Calculated properties

aluminum nitride, vacancy–Si defect pair (V_Al–Si_Al), charge -1, spin 1/2, about C1 symmetry, nucleus: N with 4 Al at 1.89 to 1.90 Å, 2.9 Å from the atom with the most spin
functional: r²SCAN on HSE06 geometries
quadrupole coupling eQVzz/h of ¹⁴N: 0.07 MHz
net spin on the atom (in its Voronoi cell): 0.035 electrons